Simulation summary

MgSe8Zn7 [#216] was studied in r2SCAN meta-GGA, where its electron effective mass equals 0.14 m_e.
CsKMoSe4 [P21/m] was studied in r2SCAN+rVV10 shifted to the HSE06 gap, where its refractive index at long wavelengths equals 2.51, its electronic permittivity equals 6.29, its refractive index at 589 nm equals 3.38, its birefringence at long wavelengths equals 0.120, its birefringence at 589 nm equals 0.484 and its onset of direct absorption at 1 per μm equals 1.85 eV.
Within r2SCAN meta-GGA, Al5Ni2 [#194] is found to have a mean Bader basin volume (Ni) of 26.9 Å³ and a mean Bader basin volume (Al) of 8.7 Å³.
BiCs2Cu3F12 [#166] was studied in r2SCAN+U, where its formation energy equals -2.28 eV/atom.
Bi2Hf3Pd4Sb2 [#121] was studied in r2SCAN meta-GGA, where its elastic constant (C11) equals 154 GPa, its elastic constant (C12) equals 88.3 GPa, its elastic constant (C13) equals 85.3 GPa, its elastic constant (C33) equals 151 GPa, its elastic constant (C44) equals 47.6 GPa and its elastic constant (C66) equals 55.3 GPa.
Within r2SCAN meta-GGA, Nb2Si [#189] is found to have an electrons per atom (filled shells, Nb 4d) of 4.3, a band centre from the Fermi level (filled shells, Nb 4d) of -2.23 eV, an electrons per atom (filled shells, Si 3p) of 2.8 and a band centre from the Fermi level (filled shells, Si 3p) of -3.44 eV.
Within r2SCAN meta-GGA, Ag2Au [#71] is found to have an electrons per atom (filled shells, Ag 4d) of 9.9, a band centre from the Fermi level (filled shells, Ag 4d) of -4.68 eV, an electrons per atom (filled shells, Au 5d) of 9.8 and a band centre from the Fermi level (filled shells, Au 5d) of -4.33 eV.
Within r2SCAN meta-GGA, Ni2PdTe4 [#227] is found to have a log moment slope with log volume of 4.19 and a hydrostatic bulk modulus of 82.0 GPa.
BaCuPuTe3 [#63] was studied in r2SCAN+rVV10, where its quadrupole coupling size (Cu) equals 4.85 MHz and its highest NQR line (Cu) equals 2.56 MHz.
Within r2SCAN+rVV10, LiTl2MgCl5 [Cmc21] is found to have a quadrupole coupling size (Mg) of 3.11 MHz and a highest NQR line (Mg) of 0.830 MHz.
AsAu5Ca6 [#71] was studied in r2SCAN meta-GGA, where its states at the Fermi level per eV per atom of its element (Ca 3d) equals 0.39, its states at the Fermi level per eV per atom of its element (Au 5d) equals 0.032, its states at the Fermi level per eV per atom of its element (As 4s) equals 0.016 and its states at the Fermi level per eV per atom of its element (As 4p) equals 0.13.
Within r2SCAN+U, Ba2FeMoO6 [Immm] is found to have a computed least direct gap of 0.80 eV.